Within LAK on r2SCAN geometries, an In atom (neighbours O at 2.07, 2.07, 2.08 and 2.10 Å; nearest metal Zn at 3.09 Å; 2.3 Å from the defect) at an O vacancy with one H 3.2 Å away (charge 0; as H on metal; the missing O was bonded to 3 In and 1 Ga; the metals nearest to the vacant site are In at 1.9 Å, Zn at 2.1 Å, In at 2.3 Å, Ga at 3.0 Å and Ga at 3.5 Å) in low-density amorphous InGaZnO4 (5.53 g/cm³) (remark: a learned potential made the glass; this form is never the stable one in HSE06) is found to have a spin-up minus spin-down s-electron count in the atomic PAW sphere of 0.013 electrons, a l = 1 projected spin population in the atom's PAW augmentation sphere of 0.003 electrons and a d-projected spin population within the atomic PAW sphere of 0.002 electrons.
An In atom (neighbours O at 2.07, 2.09, 2.13, 2.15 and 2.26 Å; nearest metal Zn at 3.16 Å; 4.34 Å from the defect) at an O vacancy holding one H (charge 0; as H on metal; the missing O was bonded to 2 In and 2 Ga; nearest metals Ga at 2.0 Å, In at 2.1 Å, Ga at 2.2 Å, In at 2.2 Å and Zn at 3.4 Å) in amorphous indium gallium zinc oxide with an atomic ratio of In:Ga:Zn = 2:3:1 was studied in DFT (r2SCAN) (remark: a learned potential made the glass; it may ionize in a larger cell; this form is never the stable one in HSE06), where its spin-up minus spin-down s-electron count in the atomic PAW sphere equals 0.006 electrons, its l = 1 projected spin population in the atom's PAW augmentation sphere equals 0.000 electrons and its d-projected spin population within the atomic PAW sphere equals 0.000 electrons.